Calculated properties

formula  system  theory  remark  result
amorphous SiO$_{2}$ with a surface OH density of 4.1 nm⁻²  band of the Si-O stretch of OH bonded to Si (mixed with the motion of the slab's own bonds; one mode per cell) at the reacting site before the step O-H* + O-SiCl3* → (O)2SiCl2* + HCl (earlier: SiCl4 binds at O-H and loses Cl as HCl), 1.5 nm² cell  rev-vdW-DF2  not checked against measurements; one small patch, and a learned potential made the glass  infrared intensity (per cell, field normal to the surface) 9.5 km/mol
hydroxylated ($\bar{1}$11)-oriented monoclinic HfO$_{2}$ surface with 2.3 × 10¹⁴ terminal and 2.3 × 10¹⁴ bridging OH per cm²  band of the bend of OH bonded to two Hf (the higher in wavenumber of 2 such; one mode per cell) at the reacting site before the step O-H* + ZnEt2 → O-ZnEt* + C2H6, 1.3 nm² cell  r2SCAN+rVV10  not checked against measurements  infrared intensity (per cell, field normal to the surface) 0.4 km/mol
Si (001) (2×1 phase, H-capped elsewhere)  band of the symmetric Si-H stretch of SiH3 bonded to Ge (one mode per cell) at the reacting site after the step Si2H6(g) → SiH3* + SiH3* (at the two atoms of one dimer (bare Si and bare Ge)), 2.4 nm² cell  rev-vdW-DF2  not checked against measurements; the product may have lower forms  infrared intensity (per cell, field normal to the surface) 20 km/mol
hydrogen-terminated germanium (100)-(2×1) with one hydrogen atom at each end of every dimer  band of the rock of CH3 bonded to N (the 2nd highest in wavenumber of 3 such; 3 modes per cell) at the reacting site after the step Ge-H* + Hf(NMe2)4 → Ge-Hf(NMe2)3* + HNMe2, 1.3 nm² cell  DFT-PBEsol  not checked against measurements; the product may have lower forms  infrared intensity (per cell, field normal to the surface) 3.7 km/mol
hydroxylated α-Al2O3(0001), with 15.3 bridging OH per nm²  band of the bend of OH bonded to two Al (the higher in wavenumber of 2 such; one mode per cell) at the reacting site before the step O-H* + SiH3(NSi2H6) → O-SiH3* + disilazane, 1.4 nm² cell  r2SCAN+rVV10  not checked against measurements  infrared intensity (per cell, field normal to the surface) 1.8 km/mol
β-Si$_{3}$N$_{4}$(0001) covered with NH$_{2}$ (6.0 nm⁻²) and NH (6.0 nm⁻²)  band of the twist of NH2 bonded to Hf and Si (mixed with the wag of NH2 bonded to Hf and Si; the higher in wavenumber of 2 such; one mode per cell) at the reacting site after the step N-HfCl3* + NH3 → N-HfCl2(NH2)* + HCl (earlier: HfCl4 binds at N-H and loses Cl as HCl), 1.5 nm² cell  DFT-PBEsol  not checked against measurements; the product may have lower forms; rough, from few k-points  infrared intensity (per cell, summed over both in-plane directions) 220 km/mol
AlN(10$\bar{1}$0) fully covered with Al–NH$_{2}$ and N–H groups (one adsorbate per top-layer Al or N)  band of the Al-N stretch of NH bonded to Al and Hf (mixed with the motion of the slab's own bonds; one mode per cell) at the reacting site after the step N-H* + Hf(NMe2)4 → N-Hf(NMe2)3* + HNMe2, 0.9 nm² cell  r2SCAN+rVV10  not checked against measurements; noisy force constants; the product may have lower forms  infrared intensity (per cell, field normal to the surface) 47 km/mol